compound	symmetry	system	theory	remark	result
AlN2Sc	R3m	substitutional silicon on the nitrogen site (next to 3 Al and 1 Sc), 1 of 14 replaced	LDA	-	net magnetic moment of the simulation cell (spin only) 1 Bohr magnetons; maximum local spin moment 0.217 Bohr magnetons
CdSSeZn	P3m1	-	PBE	-	V/N 24.6 Å3/atom
Ca2Ge	I4/mmm	substitutional potassium on the calcium site, +1.5% (001) epitaxial strain, dopant fraction 1/16	PBE	-	lattice parameter along the a axis 5.174 angstrom; lattice constant c 7.226 angstrom; average of the 4 shortest interatomic distances from the doping site 3.267 angstrom; change in cell volume per atom 0.586 %
CdPb3Se2Te2	C2/m	-	r2SCAN	-	calculated bandgap energy 0.78 eV
chalcopyrite AgGaSe2	I-42d	substitutional zinc on the silver site, 1 of 8 replaced	MACE-MPA-0 (machine-learned potential)	-	energy of substitution -0.48 eV
Al2GaInO6	R3	substitutional tungsten on the indium site, 1 of 4 replaced	PBE	-	energy of substitution 2.19 eV
monoclinic C5Nb6	-	(110) surface, 13.5 Å thick layer	BLYP	doubtful: it includes the strain energy of another functional's geometry	specific surface energy 2.23 J/m²
B20 RhSn	-	(001) surface, 10.2 Å thick layer	PW91	-	work function 4.51 eV
rutile MnF2	P42/mnm	Fe substituting for Mn, 1 in 8	r2SCAN	-	net magnetic moment of the simulation cell (spin only) 1 Bohr magnetons; maximum local spin moment 4.603 Bohr magnetons
VIr3	Pm-3m	(111) surface, 4.4 Å film	r2SCAN	-	work function 5.08 eV
GeO8SiSn2	Cmmm	neutral tin vacancy defect, vs. pure elements, 24 atoms/cell	revPBE	doubtful: it includes the strain energy of another functional's geometry	E_form 9.03 eV
Ga6S3SeTe2	-	free-standing 2D crystal	PBE	-	ω_max(Γ) of the simulation cell 312.8 cm⁻¹
AlGa2InO6	Cm	-	WC	-	average electron effective mass 0.23 m_e
GeO4Si	Pmn2_1	(100) surface, 8.4 Å thick layer	LDA	-	calculated direct band gap 0.931 eV
MoSSe3W	P3m1	neutral molybdenum antisite on the tungsten site, 24-atom supercell	HSE06@PBE	-	calculated largest gap near E_F 1.297 eV; calculated HOMO-LUMO gap 1.297 eV
Mg3SSeTe	P3m1	(11-20) surface, 6.4 Å thick layer	r2SCAN	-	EA 2.98 eV